| formula | symmetry | system | method | remark | result |
|---|---|---|---|---|---|
| vanadium manganese telluride (VMn3Te8) | R-3m | 2D sheet, 2L | r2SCAN meta-GGA | - | workfunction 5.04 eV |
| RhPd2In6 | P-3m1 | - | DFT (PBEsol) | without LO-TO splitting | maximum zone-center phonon frequency (no LO-TO splitting) 181 cm^-1 |
| K2SbBr5 | C2 | (100) surface, 11.8 Å thin film | HISS | - | ionization potential 6.89 eV |
| magnesium zinc oxide (Mg2ZnO3) | - | film with its surfaces parallel to the (001) planes, ~13 Å thick ({100} of the parent cubic lattice), outermost Zn replaced by Hg | HSE12s | - | electron affinity (EA) 2.99 eV |
| MnPbAgLiCl6 | R3 | - | DFT (PBEsol) | - | orientationally averaged effective hole mass (harmonic average) 0.956 m₀; Voigt–Reuss–Hill shear modulus 10.13 GPa; VRH Young's modulus 27.18 GPa; largest normal-mode wavenumber at the simulation cell's Brillouin-zone center 246.2 cm^-1; highest spin moment of any atom 4.414 μB; formation energy referenced to the R-3 phases of Ag2PbMnCl6 and Li2PbMnCl6 1.561 meV per atom |
| magnesium indium oxide (MgIn5O8) | F-43m | - | SevenNet-0 (machine-learned potential) | - | ΔEf -1.69 eV per atom |
| BeZn4S5 | I-4m2 | - | PET-OMAD-S (machine-learned potential) | - | bulk modulus B 79 GPa |
| Ti3Pd4 intermetallic | R-3 | neutral V_{Ti}, 28 atoms per supercell | DFT-LDA | - | D(E) averaged from about 0.4 eV below to about 0.4 eV above EF 1.112 states/eV per atom |
| Hf2GeAs3 | P-4m2 | neutral Hf vacancy, 24-atom cell | DFT (PBEsol) | doubtful: the average over energy may be far from the value at the Fermi level itself, and can even change the other way | D(E) averaged from about 0.4 eV below to about 0.4 eV above EF 0.371 states/eV per atom |
| Zn6Hg4SeSTe8 | Cm | - | DFT (PBEsol) | - | formation energy referenced to the R3m phases of Hg2Zn3SeTe4 and Hg2Zn3STe4 -0.126 meV per atom |
| TiRh5 intermetallic | Cmmm | - | HSE06 hybrid DFT | doubtful: it includes the strain energy of another functional's geometry | ΔEf -0.52 eV per atom |
| Mg5Pt3 intermetallic | I4/mcm | (101) surface, 11.7 Å thin film | PET-OMAD-S (machine-learned potential) | - | specific surface energy 1.16 J m⁻² |